Calculated properties

formula & case & theory & remark & result \\
\hline
adsorbate-free Pt(111) & one impact of a neutral 4 eV Xe atom, incidence angle 45° from the surface normal, impact parameters 0.94 and 1.90 Å to two top-layer Pt atoms, slab at 0 K, depth measured from the topmost host atom, positive inward & r2SCAN molecular dynamics & the total energy wasn't well conserved; one trajectory, not a mean & kinetic energy of the substrate at t = 461.1 fs 0.40 eV \\
Cl-terminated Si(100)-(2×1) (one Cl per dimer atom) & one impact of a neutral 25 eV Ar atom, incident along the normal, aimed at a point 0.1 Å from the middle of the widest gap between the top atoms, on a line that passes 1.90 Å from Si 1.2 Å below the top and 0.15 Å from Si 2.5 Å below the top, slab at 0 K, depths below the host's highest atom, negative above it & r2SCAN molecular dynamics & one trajectory, not a mean & kinetic energy of the substrate at t = 556 fs 2.29 eV \\
monolayer of MoS2 & one impact of a neutral 5 eV H atom, incident along the normal, aimed at a point 0.1 Å from the highest Mo atom, on a line that passes 1.77 Å from S at the top and 1.80 Å from S at the top, slab at 0 K, depths below the host's highest atom, negative above it & r2SCAN molecular dynamics & one trajectory, not a mean & kinetic energy of the substrate at t = 0.3 fs 0.00 eV; kinetic energy of the substrate at t = 2.3 fs 0.00 eV; kinetic energy of the substrate at t = 4.4 fs 0.00 eV; kinetic energy of the substrate at t = 6.4 fs 0.00 eV; kinetic energy of the substrate at t = 8.6 fs 0.00 eV; kinetic energy of the substrate at t = 10.4 fs 0.07 eV \\
HfO2(-111) (monoclinic, fluorinated, 18.3 F/nm²) & one impact of a neutral 5 eV H atom, incident along the normal, aimed at a point 0.1 Å from the highest Hf atom, on a line that passes 0.54 Å from F 1.8 Å above the top and 0.10 Å from Hf at the top, slab at 0 K, depths below the host's highest atom, negative above it & r2SCAN molecular dynamics & the total energy wasn't well conserved; one trajectory, not a mean & kinetic energy of the substrate at t = 0.3 fs 0.00 eV; kinetic energy of the substrate at t = 2.3 fs 0.00 eV; kinetic energy of the substrate at t = 4.4 fs 0.00 eV; kinetic energy of the substrate at t = 6.6 fs 0.00 eV; kinetic energy of the substrate at t = 8.4 fs 0.07 eV; kinetic energy of the substrate at t = 9.3 fs 0.21 eV \\